DFT results

Compound	Space group	Functional	Remark	ΔE_f [eV/atom]
Li3Cs2I5	C2/m	MACE-MPA-0 (machine-learned potential)	-	-1.48
Y3AsS2	P-3m1	DFT-LDA	doubtful: it includes the strain energy of another functional's geometry	-2.07
Ir2TbB2	Fddd	SCAN+rVV10	doubtful: it includes the strain energy of another functional's geometry	-0.83
Zr3GeO8	P-43m	HSE	-	-3.13
Ni3Ru3CuMo	Pmm2	vdW-DF2	-	0.05
ZnRb2AsH	P2_1/m	BEEF-vdW	doubtful: it includes the strain energy of another functional's geometry	-0.36
AlAuSc	P-62c	AM05	doubtful: it includes the strain energy of another functional's geometry	-0.77
Sc3Lu5C6	P1	HSE	-	-0.50
Cu4Hg2Si2Te5S3	P1	HSE	-	-0.31
Mo8W3Nb	Cmmm	r2SCAN+D3(BJ)-ATM+SOC	-	-0.02
SnHgPb2Te4	P2/m	r2SCAN-L	doubtful: it includes the strain energy of another functional's geometry	-0.30
Ga3Pd2RhSc3	P-62m	BEEF-vdW	doubtful: it includes the strain energy of another functional's geometry	-0.82
In2AuYb	Cmcm	PET-OMat-S (machine-learned potential)	-	-0.48
Zn2AgPd8	C2/m	DFT-LDA	doubtful: it includes the strain energy of another functional's geometry	-0.22
Bi2CoLa4	I4/mmm	HSE	doubtful: it includes the strain energy of another functional's geometry	-0.72
V3Ti2C4	C2/m	r²SCAN	-	-0.80